Simulation summary

Crystal & Symmetry & Case & Functional & Remark & Result \\
\hline
TaWS4 & Pmmn & neutral S vacancy (next to 2 Ta and 1 W), 24-atom cell, from the pure elements & rVV10 & - & ΔEf 3.1 eV \\
cesium platinum nickel selenide Cs2Pt2NiSe4 & #69 & - & PET-OMat-S (machine-learned potential) & - & bulk modulus B 19 GPa \\
C2Cr3N2Ti & #12 & - & GGA-PBEsol & doubtful: it relaxed to a cell whose proportions differ from the given one's by over 8% & volume 8 Å³/atom \\
lanthanum zinc silicide LaZnSi & #119 & (100) facet, film thickness 8.5 Å & DFT-LDA & doubtful: the k-points may have missed a band edge, or a crossing of bands & E_vac − E_VBM 3.5 eV \\
lithium mercury gallium telluride LiHg2GaTe4 & #121 & - & GGA-PBEsol & - & lattice parameter a 6.433 Å; unit cell dimension c 12.34 Å; mass per unit volume 6.425 g/cc; mean nearest-neighbour distance 2.690 Å; average distance d_avg from Hg to the 4 nearest atoms 2.814 Å \\
CaAu2In & P63/mmc & Ga substituting for In, 1 in 8 & GGA-PBEsol & - & substitution energy 0.1 eV \\
uranium arsenide UAs & #221 & substitutional Sn impurity at the As site, 1 of 16 replaced & GGA-PBEsol & - & substitution energy 1.9 eV \\
intermetallic Au3Ag3In2 & #156 & neutral Ag-on-In antisite defect (next to 3 Ag and 6 In), 32-atom host supercell & r²SCAN & - & average outward displacement of the defect's nearest neighbors -0.018 Å; largest displacement magnitude among host-lattice atoms 0.443 Å \\